Simulation summary

Q: What does GGA-PBEsol give for B20 CrGe (P213, No. 198) (+1.5% uniaxial strain along [111])?
A: The DOS within ~0.2 eV of E_F is 0.971 states/eV per atom, the spin polarisation in the vicinity of the Fermi level is 30.24 %, the maximum spin magnetic moment on a single atom is 0.839 Bohr magnetons, the energy relative to the unstrained structure is 2.280 meV atom⁻¹ and the axial stress under uniaxial loading (tensile positive) is 3.726 GPa.